{"formula": "Lu(OH)2Cl", "sg": "P2_1/m", "case": "hole transport", "xc": "HSE06 + spin-orbit coupling", "S at carrier concentration 1e+18 cm⁻³ and T = 600 K [μV K⁻¹]": 698, "S at carrier concentration 1e+19 cm⁻³ and T = 600 K [μV K⁻¹]": 500, "S at carrier concentration 1e+20 cm⁻³ and T = 600 K [μV K⁻¹]": 306, "S at carrier concentration 1e+21 cm⁻³ and T = 600 K [μV K⁻¹]": 141}